{"formula": "A15 Nb3Te", "case": "arsenic incorporated on the niobium sublattice, 4.17% As", "xc": "DFT (PBEsol)", "density of states within about 0.4 eV of the Fermi level [states/eV per atom]": 0.551}
{"formula": "perovskite AlTi3C", "case": "tantalum incorporated on the titanium sublattice, 1 in 24", "xc": "BEEF-vdW", "density of states within about 0.4 eV of the Fermi level [states/eV per atom]": 0.733}
{"formula": "MoIr4Cu3Al4", "sg": "C2", "case": "(100) surface, 8.1 Å film", "xc": "r2SCAN+SOC", "density of states within about 0.2 eV of the Fermi level [states/eV per atom]": 0.539}
{"formula": "(001)-oriented monoclinic IrTi2Ge2 surface", "sg": "C2/m, No. 12", "case": "8.4 Å film", "xc": "TM", "work function [eV]": 4.15}
{"formula": "ScAuAg", "sg": "P4/mmm", "case": "(110) surface, 9.9 Å film", "xc": "r2SCAN+SOC", "density of states within about 0.2 eV of the Fermi level [states/eV per atom]": 0.556}
{"formula": "monoclinic bismuth selenoiodide (BiSeI)", "sg": "P21/m, No. 11", "case": "tin incorporated on the bismuth sublattice, 12.5% Sn", "xc": "MS1", "calculated widest gap near the Fermi level [eV]": 0.793, "calculated gap between filled and empty levels [eV]": 0.000, "lab value": "undoped BiSeI (SbSI type, Pnma): band gap 1.32 eV"}
{"formula": "UO2F2", "sg": "R-3m", "xc": "rVV10+SOC", "hole mass (harmonic mean over directions) [m_e]": 3.732}
{"formula": "trigonal SnHf2S6", "sg": "P-31m, No. 162", "case": "freestanding sheet, 1 layer", "xc": "rVV10", "mean electron mass [m_e]": 0.41}
{"formula": "hexagonal In2Rh3Y3", "sg": "P63/mcm, No. 193", "case": "tin incorporated on the indium sublattice, 1 in 8", "xc": "BEEF-vdW", "remark": "doubtful: it includes the strain energy of another functional's geometry", "substitution energy [eV]": -0.18}
{"formula": "monoclinic Mg2Fr4Se3S", "sg": "Cm, No. 8", "xc": "r2SCAN meta-GGA", "mean electron mass [m_e]": 0.24}
{"formula": "(100)-oriented tetragonal SnPtRuSc surface", "sg": "I-4m2, No. 119", "case": "8.6 Å film", "xc": "HSE06 hybrid DFT", "remark": "doubtful: it includes the strain energy of another functional's geometry", "surface energy [J/m2]": 1.75}
{"formula": "Ti4CuGa5", "sg": "P4/m", "case": "(110) surface, 4.4 Å film", "xc": "r2SCAN+SOC", "remark": "doubtful: it includes the strain energy of another functional's geometry", "surface energy [J/m2]": 2.10}